We ran hybrid DFT (HSE06) on Sr6As2PCl3 (C2/m) and found that its calculated direct band gap is 2.16 eV and its calculated band-gap energy (incl. SOC) is 1.99 eV.